Calculated properties

| crystal | case | functional | remark | ²H QCC (C_Q) [MHz] | asymmetry parameter of the nuclear quadrupole interaction |
|---|---|---|---|---|---|
| amorphous In-Ga-Zn oxide (In:Ga:Zn = 1:4:1) | H atom (neighbours Ga at 1.77 Å (which has 5 O), In at 1.87 Å (5 O), Ga at 2.16 Å (4 O); nearest O at 2.33 and 2.46 Å) at interstitial H (charge -1; as H on metal; nearest metals Ga at 1.8 Å, In at 1.9 Å, Ga at 2.2 Å, Ga at 3.2 Å and Ga at 3.3 Å) | LAK on r²SCAN geometries | such values missed their lab check, which had only other elements; a learned potential made the glass; usually not the lowest form at this charge; includes a lasting rearrangement of the glass | 0.067 | 0.41 |